When TaMoN in P4/nmm, #129 is calculated with HISS+SOC, the density of states N(E) averaged over approximately EF ± 0.2 eV is 0.207 states/eV per atom.